1. XA-type Mn2CoGa, (1 1 0)-oriented surface, 4.0-Å-thick slab: hybrid DFT (HSE06) net magnetic moment μ 2.49 μB/atom
2. 211 MAX phase Ta2AlC, aluminum-site beryllium, 12.5% Be-doped: DFT (PBEsol) DOS within ~0.4 eV of E_F 0.311 states/eV per atom
3. cubic CaNi3O4 (space group Pm-3n, No. 223), neutral nickel monovacancy, 32 atoms per supercell: DFT (PBEsol) DOS within ~0.4 eV of E_F 0.539 states/eV per atom, spin polarization around the Fermi energy -5.28 %, total spin magnetic moment of the cell 0.448 μ_B, largest single-site spin moment (m_max) 0.186 μ_B
4. cubic Sc4Ge3 (space group I-43d, No. 220): LAK (remark: doubtful: the average over energy may be far from the value at the Fermi level itself, and can even change the other way) DOS within ~0.4 eV of E_F 0.456 states/eV per atom
5. cubic GdPd4In (space group F-43m, No. 216): DFT (PBEsol) net magnetic moment μ 1.17 μB/atom
6. tetragonal RhPt (space group I41/amd, No. 141), (1 1 0)-oriented surface, 5.4-Å-thick slab: PET-OMat-S (machine-learned potential) surface energy per unit area 2.26 J/m^2
7. rhombohedral ScBiSb2Te6 (space group R3m, No. 160): r2SCAN+D3(BJ) computed max. energy gap near E_F 0.701 eV, computed energy of the lowest unoccupied state relative to the highest occupied state 0.701 eV
8. Cd2ZnTe3 (space group Cc), (010) surface, 20.2 Å film: vdW-DF2 ionization potential (IP) 5.47 eV
9. A15 V3Au: r2SCAN+D3(BJ)-ATM DOS within ~0.4 eV of E_F 1.325 states/eV per atom
10. wolframite-type magnesium tungstate (space group P2/c, No. 13), magnesium-site scandium, site fraction 1/4: vdW-DF-cx (remark: doubtful: it includes the strain energy of another functional's geometry) ΔE_sub -1.24 eV
11. tetragonal SrSc4Zn5 (space group P4/mmm, No. 123), (1 1 0)-oriented surface, 9.6-Å-thick slab: DFT (PBEsol) DOS within ~0.2 eV of E_F 1.024 states/eV per atom
12. orthorhombic Au8Ag3Ga2 (space group Cmmm, No. 65), neutral silver-on-gold antisite (9-fold site), 26 atoms per supercell: SG4 DOS within ~0.4 eV of E_F 0.309 states/eV per atom
13. hexagonal Hf3Ti2In3 (space group P63/mcm, No. 193), (10-10)-oriented surface, 14.2-Å-thick slab: DFT (r2SCAN) DOS within ~0.2 eV of E_F 1.161 states/eV per atom
14. tetragonal In3S4 (space group I41/amd, No. 141), indium-site cadmium (6-fold site), site fraction 1/12: DFT (r2SCAN) ΔE_sub -0.76 eV
15. orthorhombic YB2C (space group Pbam, No. 55), boron-site nitrogen (next to 1 B and 2 C), site fraction 1/16: BEEF-vdW DOS within ~0.4 eV of E_F 0.221 states/eV per atom
16. SnGe3S2Se2 (space group R3m), (11-20) surface, 3.9 Å film: DFT (PBEsol) surface energy per unit area 0.23 J/m^2